DFT results

With GLLB-SC, we obtain for a sheet of GaSnSbS4 a theoretical minimum direct band gap of 1.220 eV.

With PBEsol, we obtain for Rb4HCl3 [P4/mmm] a theoretical minimum direct band gap of 3.452 eV.

Calculations on Cu2InScO4 [P-3m1] with PBE yield a theoretical minimum direct band gap of 1.046 eV.

With HSE06@PBE, we obtain for GeSi2O6 [C222] (under uniaxial strain of +1.6% in the [100] direction) a theoretical minimum direct band gap of 6.468 eV.